Computed values

We ran DFT (r2SCAN) on an O vacancy defect near the interface of an amorphous SiO2 film with a β-Ga2O3(-201) substrate (5.7 Å into the amorphous SiO2 from interface 1, at a site bonded to 2 Si) (remark: one site in one model; shallow levels aren't counted) and found that its stable charge with the Fermi level at the VBM of β-Ga2O3 is 2 e and its stable charge with the Fermi level at the CBM of β-Ga2O3 is 0.00 e.